Calculated properties

Formula, Space group, Method, Remark, Result
RbTl₄Cl₅, "C2/m, monoclinic", r²SCAN+rVV10, -, formation enthalpy -1.36 eV/atom
LiEuZn₃O₅, "R3m, rhombohedral", DFT-r2SCAN, the magnetic order is undecided, maximum on-site magnetic moment 5.92 Bohr magnetons; J_s 0.56 T; energy advantage of parallel spin alignment over the best alternative arrangement 0.0 meV per magnetic atom
Y4MgS7, Cm, DFT-r2SCAN, -, cell volume per atom 22.1 Å^3/atom
bismuth orthoborate (BiBO₃), "R3m, rhombohedral", r²SCAN+rVV10, -, magnetization M 0.00 Bohr magnetons per atom